- Mn_Ir at the Σ5 (310)[001] STGB of CsCl-type IrAl, Ir-site substitution at the loosest site, GB area per solute 0.85 nm²: r2SCAN (remark: not checked against measurements) E$_{seg}$ vs. substitutional solute in bulk IrAl (E$_{seg}$ < 0: segregation favored) -0.11 eV
- Ir substituting for Al at the coincidence interface of IrAl(110) with Ta-terminated WC-type TaN(0001), substituting on the most open Al site, one antisite atom per 1.14 nm², matched at 9:16 surface cells, rotated by 5.9°, TaN strained by -0.4% and -4.2%: r2SCAN (remark: not checked against measurements; an idealized interface, with no sites tried inside the TaN) E$_{seg}$ vs. substitutional solute in bulk IrAl (E$_{seg}$ < 0: segregation favored) -2.21 eV
- Cl substituting for Ir at the metastable form of the coincidence interface of IrAl(110) with O-terminated α-quartz SiO2(0001), substituting for Ir 0.3 Å from the interface plane, towards the SiO2, one solute atom per 1.27 nm², matched at 10:6 surface cells, rotated by 0°, SiO2 strained by 1.4% and -0.6%: r2SCAN (remark: not checked against measurements; an idealized interface, with no sites tried inside the SiO2; the partner has distorted; the clean interface may be only metastable; the host has moments that may be an artifact; the solute relaxes over 1 Å off that site) E$_{seg}$ vs. substitutional solute in bulk IrAl (E$_{seg}$ < 0: segregation favored) -4.57 eV